When Zn17HfLa (R3m) is calculated with DFT-r2SCAN, the electrons per atom (filled shells, La 5d) is 3.5, the band centre from the Fermi level (filled shells, La 5d) is -2.34 eV, the electrons per atom (filled shells, La 4f) is 0.2, the band centre from the Fermi level (filled shells, La 4f) is -1.93 eV, the electrons per atom (filled shells, Hf 5d) is 3.9 and the band centre from the Fermi level (filled shells, Hf 5d) is -2.07 eV.
We ran DFT-r2SCAN on GaZnZr4 (P4/mcc) and found that its electrons per atom (filled shells, Ga 4p) is 2.5 and its band centre from the Fermi level (filled shells, Ga 4p) is -2.19 eV.
We ran DFT-r2SCAN on Fe2Zr3Sc2 (C2/m) and found that its electrons per atom (filled shells, Sc 3d) is 1.8, its band centre from the Fermi level (filled shells, Sc 3d) is -1.37 eV, its electrons per atom (filled shells, Zr 4d) is 3.2, its band centre from the Fermi level (filled shells, Zr 4d) is -1.73 eV, its electrons per atom (filled shells, Fe 3d) is 6.9 and its band centre from the Fermi level (filled shells, Fe 3d) is -1.87 eV.
We ran r²SCAN+rVV10 on C15H20N2O (Cc) and found that its electrons per atom (filled shells, N 2p) is 3.2 and its band centre from the valence band top (filled shells, N 2p) is -4.80 eV.
We ran DFT-r2SCAN on PtRh2Sb (Immm) and found that its electrons per atom (filled shells, Rh 4d) is 8.4, its band centre from the Fermi level (filled shells, Rh 4d) is -2.62 eV, its electrons per atom (filled shells, Pt 5d) is 9.1, its band centre from the Fermi level (filled shells, Pt 5d) is -3.33 eV, its electrons per atom (filled shells, Sb 5s) is 1.5 and its band centre from the Fermi level (filled shells, Sb 5s) is -10.90 eV.
When WAlYO6 (P-31c) is calculated with DFT-r2SCAN, the electrons per atom (filled shells, O 2p) is 4.9 and the band centre from the valence band top (filled shells, O 2p) is -2.11 eV.
When Sr2TlLiBr6 (R3) is calculated with r²SCAN+rVV10, the electrons per atom (filled shells, Tl 6s) is 2.0, the band centre from the valence band top (filled shells, Tl 6s) is -3.28 eV, the electrons per atom (filled shells, Tl 6p) is 0.9, the electrons per atom (filled shells, Br 4p) is 5.7 and the band centre from the valence band top (filled shells, Br 4p) is -1.60 eV.
We ran r²SCAN+U on Sr2MoO4 (Pbca) and found that its electrons per atom (filled shells, Mo 4d) is 3.8, its band centre from the valence band top (filled shells, Mo 4d) is -4.25 eV, its electrons per atom (filled shells, O 2p) is 5.2 and its band centre from the valence band top (filled shells, O 2p) is -3.79 eV.
We ran DFT-r2SCAN on ScPd2 (C2/m) and found that its electrons per atom (filled shells, Sc 3d) is 1.7, its band centre from the Fermi level (filled shells, Sc 3d) is -2.74 eV, its electrons per atom (filled shells, Pd 4d) is 9.3 and its band centre from the Fermi level (filled shells, Pd 4d) is -3.31 eV.
We ran DFT-r2SCAN on Mn6ZrGe5Sb (P-6m2) and found that its electrons per atom (filled shells, Ge 4p) is 3.0, its band centre from the Fermi level (filled shells, Ge 4p) is -3.81 eV, its electrons per atom (filled shells, Sb 5s) is 1.6, its band centre from the Fermi level (filled shells, Sb 5s) is -10.49 eV, its electrons per atom (filled shells, Sb 5p) is 3.3 and its band centre from the Fermi level (filled shells, Sb 5p) is -4.67 eV.
When Rh6Cr5Sb (C2/m) is calculated with DFT-r2SCAN, the electrons per atom (filled shells, Sb 5p) is 3.3 and the band centre from the Fermi level (filled shells, Sb 5p) is -4.93 eV.
We ran DFT-r2SCAN on CsS2IO8 (C2/m) and found that its electrons per atom (filled shells, Cs 5p) is 6.0, its band centre from the valence band top (filled shells, Cs 5p) is -5.45 eV, its electrons per atom (filled shells, S 3p) is 1.2, its band centre from the valence band top (filled shells, S 3p) is -6.08 eV, its electrons per atom (filled shells, I 5p) is 3.3 and its band centre from the valence band top (filled shells, I 5p) is -3.08 eV.
When SnNb2Zr (Cmcm) is calculated with DFT-r2SCAN, the electrons per atom (filled shells, Sn 5p) is 3.0 and the band centre from the Fermi level (filled shells, Sn 5p) is -2.80 eV.
When K8At3Br4 (C2/m) is calculated with r²SCAN+rVV10, the electrons per atom (filled shells, K 3p) is 5.9, the band centre from the Fermi level (filled shells, K 3p) is -16.08 eV, the electrons per atom (filled shells, At 6p) is 5.7, the band centre from the Fermi level (filled shells, At 6p) is -4.25 eV, the electrons per atom (filled shells, Br 4p) is 5.8 and the band centre from the Fermi level (filled shells, Br 4p) is -4.85 eV.
When BaLa2Co3O9 (Cm) is calculated with r²SCAN+U, the electrons per atom (filled shells, Ba 5p) is 5.9, the band centre from the Fermi level (filled shells, Ba 5p) is -10.69 eV, the electrons per atom (filled shells, La 5d) is 1.1, the band centre from the Fermi level (filled shells, La 5d) is -3.39 eV, the electrons per atom (filled shells, La 4f) is 0.2 and the band centre from the Fermi level (filled shells, La 4f) is -2.45 eV.
We ran DFT-r2SCAN on Hf4NiCuAs2 (Pm) and found that its electrons per atom (filled shells, Hf 5d) is 3.2, its band centre from the Fermi level (filled shells, Hf 5d) is -2.35 eV, its electrons per atom (filled shells, Ni 3d) is 8.7, its band centre from the Fermi level (filled shells, Ni 3d) is -2.43 eV, its electrons per atom (filled shells, Cu 3d) is 9.6 and its band centre from the Fermi level (filled shells, Cu 3d) is -3.89 eV.
When Cr2MnCo (Pmmm) is calculated with DFT-r2SCAN, the electrons per atom (filled shells, Cr 3d) is 5.1, the band centre from the Fermi level (filled shells, Cr 3d) is -2.26 eV, the electrons per atom (filled shells, Mn 3d) is 5.7, the band centre from the Fermi level (filled shells, Mn 3d) is -2.61 eV, the electrons per atom (filled shells, Co 3d) is 7.8 and the band centre from the Fermi level (filled shells, Co 3d) is -1.90 eV.
When C11H17N3O4S (P-1) is calculated with r²SCAN+rVV10, the electrons per atom (filled shells, N 2p) is 3.6, the band centre from the valence band top (filled shells, N 2p) is -5.71 eV, the electrons per atom (filled shells, S 3p) is 4.4 and the band centre from the valence band top (filled shells, S 3p) is -1.48 eV.
We ran r²SCAN+rVV10 on PtC10N2H10Cl2 (P-1) and found that its electrons per atom (filled shells, C 2p) is 2.9, its band centre from the valence band top (filled shells, C 2p) is -5.42 eV, its electrons per atom (filled shells, Cl 3p) is 5.5 and its band centre from the valence band top (filled shells, Cl 3p) is -2.19 eV.
When RuMn2Si (Pmm2) is calculated with DFT-r2SCAN, the electrons per atom (filled shells, Mn 3d) is 5.7, the band centre from the Fermi level (filled shells, Mn 3d) is -2.79 eV, the electrons per atom (filled shells, Ru 4d) is 7.6, the band centre from the Fermi level (filled shells, Ru 4d) is -3.11 eV, the electrons per atom (filled shells, Si 3p) is 3.0 and the band centre from the Fermi level (filled shells, Si 3p) is -4.63 eV.
We ran r²SCAN+U on Ca2Fe3SbP6O24 (R3) and found that its electrons per atom (filled shells, Fe 3d) is 5.6, its band centre from the valence band top (filled shells, Fe 3d) is -5.81 eV, its electrons per atom (filled shells, Sb 5s) is 0.7, its band centre from the valence band top (filled shells, Sb 5s) is -10.55 eV, its electrons per atom (filled shells, Sb 5p) is 1.1 and its band centre from the valence band top (filled shells, Sb 5p) is -7.31 eV.
When Ir2Lu2O7 (Fd-3m) is calculated with DFT-r2SCAN, the electrons per atom (filled shells, O 2p) is 4.9 and the band centre from the Fermi level (filled shells, O 2p) is -4.55 eV.
We ran r²SCAN+rVV10 on Mo2ZrO8 (P-3m1) and found that its electrons per atom (filled shells, Zr 4d) is 1.6, its band centre from the valence band top (filled shells, Zr 4d) is -3.04 eV, its electrons per atom (filled shells, Mo 4d) is 3.4, its band centre from the valence band top (filled shells, Mo 4d) is -3.52 eV, its electrons per atom (filled shells, O 2p) is 4.7 and its band centre from the valence band top (filled shells, O 2p) is -1.83 eV.
We ran r²SCAN+U+rVV10 on Co2NaKCl6 (C2/c) and found that its electrons per atom (filled shells, K 3p) is 6.0, its band centre from the valence band top (filled shells, K 3p) is -11.61 eV, its electrons per atom (filled shells, Co 3d) is 7.2, its band centre from the valence band top (filled shells, Co 3d) is -2.88 eV, its electrons per atom (filled shells, Cl 3p) is 5.7 and its band centre from the valence band top (filled shells, Cl 3p) is -1.77 eV.